Computed values

We ran ωB97M-V//ωB97X-D3(BJ) on gaseous Si(OMe)3(OtBu) (name: (tert-butoxy)trimethoxysilane) (remark: not checked against measurements) and found that its IP_vert is 10.10 eV and its first adiabatic ionization energy is 9.18 eV.
When gaseous ReO(OH) (name: hydroxooxorhenium) is calculated with CCSD(T)//ωB97X-D3(BJ) (remark: not checked against measurements), the IP_vert is 8.40 eV, the first adiabatic ionization energy is 8.39 eV, the VEA is 1.51 eV, the adiabatic electron affinity (EA_a) is 1.80 eV and the first VDE of the corresponding monoanion is 1.98 eV.